DFT results

- InAl4AsPSb3 (Cm): DFT (PBEsol) (remark: doubtful) direction-averaged hole mass mh (harmonic mean) 0.178 mₑ
- Ag3BiSe4 (I-42m), (001)-plane biaxial strain: +2.4%: PET-MAD-S 1.6 (machine-learned potential) mean atomic volume 28.6 Å³ per atom
- GaBiS4 (Cmmm): SCAN+rVV10 mean atomic volume 22.8 Å³ per atom
- TiFe3 (Pm-3m): MACE-MPA-0 (machine-learned potential) mean atomic volume 12.5 Å³ per atom